{"formula": "the reaction B2* → 2 B* on Al/Rh-terminated RhAl(110)", "xc": "harmonic transition-state theory on RPBE//rev-vdW-DF2", "remark": "the barrier may be too low, as DFT didn't follow the whole path", "log10(kf/s⁻¹) at 200 °C": 4.4, "log10(kf/s⁻¹) at 300 °C": 5.9, "log10(kf/s⁻¹) at 400 °C": 7.0, "log10 of the reverse reaction rate per site in s⁻¹ at unit coverages and 300 °C": 1.1}
{"formula": "amorphous In-Ga-Zn oxide (In:Ga:Zn = 5:1:3)", "case": "O atom (neighbours Zn at 2.04 Å (which has 4 O), Zn at 2.05 Å (4 O), In at 2.11 Å (5 O), In at 2.16 Å (5 O); 2.51 Å from the defect) at an O vacancy holding two H (charge 0; as two H on metals; the missing O was bonded to 3 In and 1 Zn; nearest metals In at 2.0 Å, In at 2.5 Å, Zn at 2.5 Å, In at 2.7 Å and In at 2.8 Å)", "xc": "DFT (r2SCAN)", "remark": "such values missed their lab check; a learned potential made the glass; includes a lasting rearrangement of the glass", "¹⁷O quadrupole coupling C_Q (eQV_zz/h) [MHz]": 1.94, "ηQ": 0.31}
{"formula": "the gas-phase ion-pair formation e⁻ + SiF(OSiH3) → SiF⁺ + SiH3O⁻ + e⁻", "xc": "ωB97M-V//ωB97X-D3(BJ)", "remark": "not checked against measurements", "thermochemical onset at 0 K [eV]": 9.71}
{"formula": "4H-SiC", "sg": "P63mc", "case": "Rh on Si's site, 4H polytype, hexagonal (h) Si site, charge +1, no free-carrier scattering, 1e20 defects/cm³, averaged over directions", "xc": "HSE06 (partly with r²SCAN force constants) + T-matrix and Boltzmann transport", "remark": "the same calculation in r2SCAN missed its lab check on dopants that give free carriers; the defect's scattering is probably a little low; from a small supercell, whose images affect the defect strongly", "phonon thermal conductivity degradation (T = 300 K) [%]": 62, "defect-induced thermal resistivity at room temperature [m K/kW]": 3.4}